Simulation summary

When the reaction PH3(g) → PH2* + H* (dissociative adsorption) at the two atoms of one dimer (bare Ge and bare Ge) on clean Ge(001)-(2×1) surface, εxx = εyy = +1.5% (surface supercell of 2.64 nm²) is calculated with transition-state theory on HSE06-D3(BJ)//r2SCAN+rVV10 (remark: r2SCAN+rVV10 missed its lab check on barriers), the log rate (base 10, s⁻¹ per free site) with the gas at 1 Torr as the initial state, at 300 °C is 3.6, the log rate (base 10, s⁻¹ per free site) with the gas at 1 Torr as the initial state, at 400 °C is 3.4, the log rate (base 10, s⁻¹ per free site) with the gas at 1 Torr as the initial state, at 500 °C is 3.3, the log10 k_ads→TS (k in s⁻¹) at 300 °C is 4.9, the log10 k_ads→TS (k in s⁻¹) at 400 °C is 6.0 and the log10 k_ads→TS (k in s⁻¹) at 500 °C is 6.8.
When an O atom (neighbours In at 2.13 Å (which has 5 O), In at 2.24 Å (5 O), In at 2.29 Å (5 O), In at 2.52 Å (6 O); 2.71 Å from the defect) at an O vacancy (charge +2; the missing O was bonded to 3 In; nearest metals In at 2.2 Å, In at 2.4 Å, In at 2.6 Å, In at 3.2 Å and In at 3.6 Å) in amorphous In2O3 is calculated with r2SCAN ΔSCF (remark: not checked against measurements; a learned potential made the glass; without the cell's charged background, about 0.2 eV higher per unit of positive charge), the core-electron binding energy shift ΔCEBE of O 1s from the O mean in the defect-free film is 0.22 eV.
When BHOC(CH3)(CHC(CH3)(O))* → BOC(CH3)(CHC(CH3)(O))* + H* on Mo(110) is calculated with harmonic transition-state theory on rev-vdW-DF2 (remark: this method missed its lab check on barriers), the log10 k_fwd (s⁻¹) at 200 °C is 11.0, the log10 k_fwd (s⁻¹) at 300 °C is 11.5, the log10 k_fwd (s⁻¹) at 400 °C is 11.8 and the log10 kb (s⁻¹ per site, unit coverages) at 300 °C is 11.1.
We ran r2SCAN on self-localized holes in the peroxide configuration (q = +2) in an amorphous In-Ga-O network with 2 In to every 1 Ga (on atoms within a few Å of an O site at the VBM, initially bonded to Ga (1.88 Å), In (2.09 Å) and In (2.55 Å)) (remark: a learned potential made the glass; not checked against measurements, and a related check on crystals missed; a single hole may be bound too weakly; one site in one model) and found that its effective electron correlation energy (U) is -0.34 eV.
When ScPtGe (No. 62) (r2SCAN-optimized geometry with lattice parameters b < a < c) is calculated with PBEsol, the ballistic-limit conductance per cross-sectional area, current crossing the (001) plane is 0.311 ×10¹⁵ S/m², the ballistic-limit conductance per cross-sectional area, current crossing the (100) plane is 0.414 ×10¹⁵ S/m², the ballistic-limit conductance per cross-sectional area, current crossing the (010) plane is 0.558 ×10¹⁵ S/m², the ballistic-limit conductance per cross-sectional area, current crossing the (110) plane is 0.510 ×10¹⁵ S/m², the ballistic-limit conductance per cross-sectional area, current crossing the (101) plane is 0.380 ×10¹⁵ S/m² and the ballistic-limit conductance per cross-sectional area, current crossing the (011) plane is 0.516 ×10¹⁵ S/m².
We ran HSE06 on r2SCAN geometries on an O atom (neighbours Zn at 2.00 Å (which has 3 O), In at 2.19 Å (6 O), In at 2.30 Å (5 O), In at 2.41 Å (5 O); 2.95 Å from the defect) at an O vacancy (charge +1; the missing O was bonded to 1 In and 2 Zn; nearest metals Zn at 2.1 Å, Zn at 2.2 Å, In at 2.2 Å, Zn at 3.5 Å and In at 5.0 Å) in underdense amorphous InGaZnO4 of density 5.24 g/cm³ (remark: not checked against measurements; a learned potential made the glass; this form is never the stable one in HSE06) and found that its isotropic hyperfine interaction constant of the ¹⁷O nucleus is -128 MHz, its ¹⁷O HFC tensor principal value of least magnitude is -114 MHz, its intermediate-magnitude principal value of the ¹⁷O hyperfine tensor is -115 MHz and its ¹⁷O hyperfine coupling Azz (largest-magnitude principal value) is -156 MHz.
When a C atom (bonded to 3 H and Si; one of 4 alike) of intact adsorbed SiMe3(NHSiMe3) on bare cubic TaN(100), distorted (coverage 0.65 per nm²) is calculated with r2SCAN ΔSCF on r2SCAN+rVV10 geometries (remark: not checked against measurements; the thin slab distorts; the surface is metastable, as it has a lower form; the slab is probably too thin, so it may be 0.4 eV off; at best metastable, as a reacted form is lower), the initial-state part of the C 1s shift (relative to C bonded to 3 H and Si in gaseous SiMe3(NHSiMe3), after adding the adsorbate-free surface's work function) is 1.19 eV.
We ran CCSD(T)//ωB97X-D3(BJ) on gaseous SiH(NH2)3 (name: triaminosilane) (remark: not checked against measurements) and found that its IE_v is 9.41 eV and its adiabatic ionization energy is 8.86 eV.
When gaseous WF3Cl (name: chlorotrifluorotungsten) is calculated with binary-encounter-Bethe (BEB) theory on Hartree-Fock orbitals with an ωB97M-V threshold (remark: not checked against measurements; Hartree-Fock's electronic state may differ from DFT's; a ground state's spin is unsure), the kiz (Maxwellian, Te = 2 eV) is 1.5e-16 m³/s, the kiz (Maxwellian, Te = 3 eV) is 1.2e-15 m³/s, the kiz (Maxwellian, Te = 5 eV) is 8.6e-15 m³/s and the kiz (Maxwellian, Te = 10 eV) is 5.1e-14 m³/s.
We ran optB88-vdW//rev-vdW-DF2 on MoBr2(ads) → MoBr(ads) + Br(ads) on Si-terminated Mo3Si(110) (remark: this method puts whole depositions too far uphill) and found that its ΔE_rxn (species adsorbed separately) is 0.30 eV.
When gaseous TeO(OH) (name: hydroxooxotellurium) is calculated with ωB97M-V//ωB97X-D3(BJ), the Te(5p) character of the hole left by vertical ionisation is 61 %, the O(2p) character of the hole left by vertical ionisation is 37 % and the r.m.s. radius of the orbital that loses an electron on vertical ionisation is 1.7 Å.
When the reaction Hdmpd* → dmpd* + H* on Ru(0001) (Hdmpd: 2,4-dimethyl-1,3-pentadiene, dmpd: 2,4-dimethylpentadienyl) is calculated with harmonic transition-state theory on RPBE//rev-vdW-DF2, the log10 k_fwd (s⁻¹) at 200 °C is 8.4, the log10 k_fwd (s⁻¹) at 300 °C is 9.2, the log10 k_fwd (s⁻¹) at 400 °C is 9.8, the log10 kb (s⁻¹ per site, unit coverages) at 300 °C is 4.9 and the base-10 logarithm of the reactive sticking coefficient at 300 °C is -6.4.
When an isolated pair of neutral H and W atoms (lowest electronic state found, spin-unrestricted) is calculated with scalar-relativistic ωB97M-V (remark: unlike r2SCAN's), the net number of unpaired spins at a separation of 0.5 Å is 3, the net number of unpaired spins at a separation of 0.6 Å is 3, the net number of unpaired spins at a separation of 0.7 Å is 3, the net number of unpaired spins at a separation of 0.8 Å is 3, the net number of unpaired spins at a separation of 0.9 Å is 3 and the net number of unpaired spins at a separation of 1 Å is 3.
When Rh_i in α-Al2O3 (No. 167) (total spin moment of 1 μB in the +2 charge state and 2 μB in the +1 charge state) is calculated with r2SCAN (remark: the carrier changes its orbital on the way; such barriers missed their lab check, and real ones can be far lower), the electron capture barrier Eb (classical, CCD, initial charge state q = +2) is 0.87 eV, the Marcus barrier for electron capture in charge state +2 is 1.00 eV and the Eb (Marcus), hole capture, q = +1 is 0.43 eV.
When the gas-phase dissociation WO2H⁻ → W(O)H + O⁻ is calculated with ωB97M-V//ωB97X-D3(BJ) (remark: not checked against measurements; a ground state's spin is unsure; spin-contaminated), the dissociation energy at 0 K is 7.95 eV.
When the reaction HfCl4 → HfCl3* + Cl* at a full inhibitor layer of methanesulfonic acid (bound by MeSO3H → CH3SO3* + ½ H2; 6.1 per nm²) on pristine W(110) (1.48 nm² supercell, gas pressure 10 Pa) is calculated with transition-state theory on optB88-vdW//r2SCAN+rVV10 (remark: not checked against measurements; an inhibitor lifts off the surface, over an unknown barrier; from a constrained structure, not a true saddle; includes a rearrangement of the surface; the inhibitors move aside, over an unknown barrier; with estimated vibrations), the activation energy of the reaction from the adsorbed state, from the local Arrhenius slope at 250 °C is 0.56 eV, the log10 of the first-order rate constant for reaction of the adsorbed species, in s⁻¹, at 250 °C is 7.7 and the log10 of the forward turnover frequency in s⁻¹ at 250 °C, neglecting the reverse reaction is 3.6.
We ran LAK on Cl on the O site of o-Hf0.5Zr0.5O2 sandwiched between TiN(111) electrodes having 5.6 more O per nm² (in Hf0.5Zr0.5O2 (orthorhombic), d = 7.3 Å from the outer electrode plane at interface 1, bonded neighbors 2 Hf + 1 Zr, 6.3x10^13 cm^-2) (remark: one site in one model; not checked against measurements) and found that its defect formation energy for electrons exchanged with the electrode Fermi level, with respect to Cl2 and O2 molecules is 5.92 eV.
We ran HSE06 on Fe_i in low quartz (SiO2) (charge +2, spin 2, about C1 symmetry, nucleus: O with 2 Si at 1.64 to 1.68 Å and 1 Fe at 2.31 Å, 2.31 Å from the atom with the most spin) and found that its ¹⁷O isotropic hyperfine coupling constant is -8.54 MHz, its ¹⁷O axial hyperfine parameter b with A∥ = a + 2b is -1.64 MHz, its Voronoi atomic spin population ρ is 0.027 electrons, its PAW-sphere s spin population of the atom is 0.004 electrons and its integrated p spin density inside the atomic PAW sphere is 0.018 electrons.
We ran ωB97M-V//ωB97X-D3(BJ) on the gas-phase reaction Ru(cyclo[CHCHCHCHN])(EtCp) + Si(OH)4 → Ru(OSi(OH)3)(EtCp) + cyclo[CHCHCHCHNH] (second reactant: a molecular model of a silanol, in a model with no Si-H; surface modeled: silica) (remark: not checked against measurements; the new group bends back onto the metal, which a surface may not allow) and found that its ΔrH(298 K) is 130.2 kJ/mol, its Gibbs free energy of reaction at 100 °C and 1 bar is 127.8 kJ/mol, its Gibbs free energy of reaction at 200 °C and 1 bar is 127.9 kJ/mol, its Gibbs free energy of reaction at 300 °C and 1 bar is 128.2 kJ/mol and its Gibbs free energy of reaction at 400 °C and 1 bar is 128.7 kJ/mol.
When intergranular diffusion of Zn along the Σ5 (310)[001] symmetrical tilt boundary in fcc Cu is calculated with r2SCAN (remark: this method missed its lab check), the energy difference between substitutional Zn and the most stable state of Zn there is 0.00 eV, the relative stability of the Zn_Cu–V_Cu pair (energy above the most stable Zn state there) is 0.62 eV and the relative energy of the Zn interstitial or interstitialcy, referenced to the most stable Zn state there is 0.30 eV.
We ran scalar-relativistic ωB97M-V on an isolated Co⁰–Co⁰ atom pair (lowest electronic state found, relative to the separated-atom limit) (remark: not checked against measurements) and found that its interaction energy ΔE_int at 0.6 Å is 590.2 eV, its interaction energy ΔE_int at 0.7 Å is 323.7 eV, its interaction energy ΔE_int at 0.8 Å is 186.6 eV, its interaction energy ΔE_int at 0.9 Å is 109.8 eV, its interaction energy ΔE_int at 1 Å is 65.30 eV and its interaction energy ΔE_int at 1.1 Å is 38.67 eV.
We ran RPBE on the Σ3 (111)[1-10] symmetric tilt grain boundary in CsCl-type NiAl (pulled along its normal at 0 K with the lateral lattice held, 32-site bicrystal 4.0 Å across at its narrowest with boundaries 14 Å apart) (remark: not checked against measurements) and found that its change in the ideal tensile strength from the perfect crystal's (that being pulled the same way in its smallest cell) is -12.5 %.
When the gas-phase dissociative ionization e⁻ + CoCl2(OH2) → CoCl2⁺ + H2O + 2 e⁻ is calculated with CCSD(T)//ωB97X-D3(BJ) (remark: not checked against measurements), the thermodynamic energy threshold E_thr at 0 K is 11.33 eV.
When the gas-phase addition reaction of MoO2Br2 with SiH2Cl2 giving MoO(SiH2ClO)Br2Cl is calculated with PBE0-D3(BJ)//ωB97X-D3(BJ) (remark: not checked against measurements), the ΔrH(298 K) is -20.3 kJ/mol.